When monoclinic trichlorosulfonium hexachloroantimonate in C2/m, monoclinic is calculated with r2SCAN + spin-orbit coupling, the valence-band spin splitting is 0.00 meV, the spin-splitting parameter α of the valence band is 0.00 eV Å, the CB spin splitting is 0.00 meV and the coefficient α of the linear-in-k spin splitting in the conduction band is 0.00 eV Å.

We ran r2SCAN + spin-orbit coupling on monoclinic Ag3PdBr7 in Cm, monoclinic and found that its valence-band spin splitting is 28 meV, its spin-splitting parameter α of the valence band is 0.29 eV Å, its CB spin splitting is 0.00 meV and its coefficient α of the linear-in-k spin splitting in the conduction band is 0.11 eV Å.